compound & space group & case & method & remark & result \\
\hline
TiCl_ad → Ti_ad + Cl_ad on Ti$_{5}$Si$_{3}$ (0001) (Si/Ti termination) & - & - & optB88-vdW//rev-vdW-DF2 & this method puts whole depositions too far uphill; the program warned about an electronic state & ΔE$_{r}$ (each adsorbed species calculated separately) -0.36 eV \\
gaseous BMeI2 & - & name: diiodo(methyl)borane & G0W0@ωB97X-D3(BJ)//ωB97X-D3(BJ) & - & vertical ionization energy from occupied level 7 (counted from the HOMO, degenerate levels as one) 14.9 eV; vertical ionization energy from occupied level 8 (counted from the HOMO, degenerate levels as one) 15.7 eV \\
the first transition state in the aqueous cleavage of the Si-O bond of Si(OH)3-OB(OH)3⁻ (a cluster model of borosilicate glass) by two HF & - & 3 further explicit waters, etchant at 1 mol/L, its parts already together, associative path; at this point: Si-F forms & ωB97M-V/SMD//B3LYP-D4 & - & WBI(Si–O_leaving) 0.72; IAO charge on the central Si atom 1.90 e; net atomic charge of the leaving O from IAO population analysis -0.90 e; WBI of the forming Si–F bond 0.25 \\
SiO$_{2}$ (amorphous, free surface OH: 1.4 nm⁻²) & - & etch step (*O)2SiF2 + HF(g) + H2O(g) → (*O)SiF3 + *OH + H2O(g) (HF breaking the Si-O back bond, with H2O as the proton's relay; once the site has reacted with 1 HF), at the Si atom initially bonded to two F (1.58, 1.58 Å) and two O (1.59, 1.61 Å), 1.61 Å bond cleaved, 1.45 nm² surface cell & r2SCAN+rVV10 & one patch of a glass that a learned potential made; one site of one small amorphous model; the surface is metastable, as it has a lower form & highest occupied orbital energy of the initial slab on the absolute vacuum scale -8.19 eV; slab conduction band minimum (CBM) including surface states, relative to vacuum, before reaction -2.19 eV \\
monoclinic HfO$_{2}$(-111) with a hydroxylated surface: terminal OH 2.3 nm⁻², bridging OH 2.3 nm⁻², H$_{2}$O 2.3 nm⁻² & - & reaction O-H* + SiH2(NEt2)2 → O-SiH2(NEt2)* + HNEt2 (first ligand exchange), slab model with a 1.31 nm² lateral cell & r2SCAN+rVV10 & not checked against measurements; other bonds change too & E$_{rxn}$ (separated products vs. separated reactants) -0.42 eV; reaction energy ΔE, separated reactants → adsorbed products (before desorption) -0.84 eV; desorption energy of the gaseous product 0.41 eV \\
indium gallium zinc oxide (InGaZnO$_{4}$) & P2/m & Mg–Li complex (Mg$_\text{Zn}$–Li$_\text{Zn}$), Ga and Zn ordered in rows, charge 0, spin 1/2, about C1 symmetry, nucleus: In with 6 O at 2.14 to 2.26 Å, 3.11 Å from the atom with the most spin & PBEsol on HSE06 geometries & the isotropic part lacks core polarization & ¹¹⁵In isotropic hyperfine constant -16.8 MHz; axial component of the ¹¹⁵In hyperfine tensor, (A∥ − a$_{iso}$)/2 -0.28 MHz \\
the gas-phase ligand exchange WO(CH3)3F + Al(CH3)3 → WO(CH3)4 + Al(CH3)2F & - & - & ωB97X-D3(BJ) & - & entropy change at 298 K and 1 bar from the separated reactants to the singlet activated complex of step 2 of 2 -188.6 J/(mol K); vibrational zero-point term in H(TS) − H(separated reactants) for elementary step 2 of 2 along the singlet route 7.5 kJ mol⁻¹ \\
a shorted capacitor of wurtzite Al0.67Sc0.33N (0001) between Ti-ended TiN(111) electrodes & - & 8 cation planes thick, ordered alloy with zigzag chains of the rarer cation, rock-salt TiN strained to fit the film, single domain, with Mg in place of all the outermost cations at its top interface, at the top electrode & r2SCAN+rVV10 & this method missed its lab check; the electrode is strained by up to 5.6%; an interface reacted; includes any change in the interface's bonding & ferroelectric modulation of the electron barrier height (polarisation away from minus towards the electrode) 0.38 eV; λ$_{eff}$ 0.015 angstrom \\